{"compound": "Fe5Mn2Ni", "space_group": "P4mm, #99", "method": "PBEsol", "magnetization M [μB per atom]": 1.8}
{"compound": "Mo2S6V", "space_group": "C2/m, #12", "method": "optB88-vdW", "magnetization M [μB per atom]": 0.0}